DFT results

We ran PBE on the (010) surface plane of SnGa₃ in #8 (10.5 Å thick film) and found that its ⟨dNN⟩ is 2.591 Å, its height difference between the highest and lowest nuclei in the film is 7.634 Å and its minimum atomic pair distance r_min is 2.532 Å.

We ran LDA on the (100) surface plane of MnP-type NiSi in #62 (10.1 Å thick film) and found that its ⟨dNN⟩ is 2.247 Å, its height difference between the highest and lowest nuclei in the film is 9.157 Å and its minimum atomic pair distance r_min is 2.211 Å.

When the (100) surface plane of In₂MoWAs₂ in #12 (4.7 Å thick film) is calculated with PBEsol, the ⟨dNN⟩ is 2.734 Å, the height difference between the highest and lowest nuclei in the film is 3.250 Å and the minimum atomic pair distance r_min is 2.668 Å.

We ran PBEsol on the (110) surface plane of CuY in #221 (12.1 Å thick film) and found that its ⟨dNN⟩ is 2.859 Å, its height difference between the highest and lowest nuclei in the film is 9.774 Å and its minimum atomic pair distance r_min is 2.794 Å.

We ran PBEsol on the (112̄0) surface plane of AlYO₃ in #167 (5.3 Å thick film) and found that its ⟨dNN⟩ is 1.916 Å, its height difference between the highest and lowest nuclei in the film is 4.459 Å and its minimum atomic pair distance r_min is 1.811 Å.

We ran PBE+D3(BJ) on a sheet of MoSeTe in P63mc (4 layers) and found that its ⟨dNN⟩ is 2.594 Å, its z_max − z_min of the atomic positions is 23.26 Å and its average interlayer spacing is 6.588 Å.

When the (001) surface plane of Ta₂ZrSi₆ in #21 (20.1 Å thick film) is calculated with PBE, the ⟨dNN⟩ is 2.605 Å, the height difference between the highest and lowest nuclei in the film is 18.01 Å and the minimum atomic pair distance r_min is 2.574 Å.

When the (11-20) surface of ScGaAlN3 in P3m1 (9.7 Å film) is calculated with PBEsol, the ⟨dNN⟩ is 1.906 Å, the height difference between the highest and lowest nuclei in the film is 8.500 Å and the minimum atomic pair distance r_min is 1.811 Å.

When the (100) surface of Nb2WRuN3 in Imm2 (4.2 Å film) is calculated with PBEsol, the ⟨dNN⟩ is 2.049 Å, the height difference between the highest and lowest nuclei in the film is 2.464 Å and the minimum atomic pair distance r_min is 1.978 Å.

When the (0001) surface plane of delta-Al₃Ni₂ (9.8 Å thick film) is calculated with PBE, the ⟨dNN⟩ is 2.426 Å, the height difference between the highest and lowest nuclei in the film is 8.194 Å and the minimum atomic pair distance r_min is 2.412 Å.

When the (010) surface of GeSc2SeTe3 in Imm2 (8.8 Å film) is calculated with PBE, the ⟨dNN⟩ is 2.722 Å, the height difference between the highest and lowest nuclei in the film is 6.387 Å and the minimum atomic pair distance r_min is 2.594 Å.

We ran PBEsol on the (100) surface of InAl2P2As in Imm2 (4.0 Å film) and found that its ⟨dNN⟩ is 2.357 Å, its height difference between the highest and lowest nuclei in the film is 2.632 Å and its minimum atomic pair distance r_min is 2.295 Å.

When the (100) surface of K3PtO2 in P42/mnm (9.4 Å film) is calculated with PBE, the ⟨dNN⟩ is 2.259 Å, the height difference between the highest and lowest nuclei in the film is 8.041 Å and the minimum atomic pair distance r_min is 1.897 Å.

When a two-dimensional crystal of MoWS₂Te₂ in #8 (1L) is calculated with PBE+D3(BJ), the ⟨dNN⟩ is 2.513 Å, the z_max − z_min of the atomic positions is 3.402 Å, the a is 3.323 Å and the cell parameter along the b axis is 5.759 Å.

When the (112̄0) surface plane of BiNaTe₂ in #160 (7.9 Å thick film) is calculated with PBEsol, the ⟨dNN⟩ is 2.877 Å, the height difference between the highest and lowest nuclei in the film is 5.662 Å and the minimum atomic pair distance r_min is 2.789 Å.

We ran PBE on the (110) surface plane of AlInAsSb in #17 (8.8 Å thick film) and found that its ⟨dNN⟩ is 2.586 Å, its height difference between the highest and lowest nuclei in the film is 7.541 Å and its minimum atomic pair distance r_min is 2.471 Å.